First-principles data

According to r2SCAN, Al2Na2S3Te (C2, #5) has an average electron effective mass of 0.32 m₀.

At the r2SCAN level, IrSi2 (Pnnm, #58) shows a ρ_calc of 8.832 g/cm³, a mean nearest-neighbor separation of 2.410 Å, a lattice parameter a of 5.711 Å, a unit cell dimension b of 5.795 Å, a c-axis length of 2.823 Å and a mean Ir-site bond distance (CN = 8) of 2.528 Å.

At the PBEsol level, 3C-OsBaO3 (remark: without LO-TO splitting) shows a highest-frequency Γ mode without LO–TO splitting of 600 cm^-1.

According to SevenNet-0 (machine-learned potential), Fe2SnGe (Fm-3m) has an average volume per atom of 14.1 Å^3/atom.